| crystal | case | functional | remark | calculated band gap (counting any defect levels) [eV] |
|---|---|---|---|---|
| polar orthorhombic (Pca21) ZrO2 with Er on 6.25% of the cation sites and compensating vacancies on 1.56% of the O sites | (001) film at -2% biaxial strain, one quasi-random Zr30Er2O63 cell | LDA | not checked against measurements; 4f levels left out | 3.31 |